First-principles data

Within DFT (r2SCAN), the (011) Bi1 O7 Ru2 surface (I2_12_12_1) (a half-occupied layer of O termination above O) is found to have a work function Φ of 6.16 eV.
Within hybrid DFT (HSE06), a Sn antisite on the Bi site in Bi1 O6 Sb1 Sn1 (P312) is found to have a transition level (+1/-1) above Ev of 1.92 eV and a transition level (+1/-1) below Ec of 1.53 eV.
A N dopant on a Se site in Hg1 Se2 Zn1 (I-42d) was studied in hybrid DFT (HSE06) (remark: further charges may be stable), where its transition level (+1/-1) above Ev equals 0.14 eV and its transition level (+1/-1) below Ec equals 0.86 eV.
Experiment gives LaAlO3 (R-3c) a formation enthalpy of -1801.6 kJ/mol (perovskite, 298 K). Within DFT (r2SCAN), rhombohedral lanthanum aluminate is found to have a formation energy per atom of -3.62 eV atom⁻¹.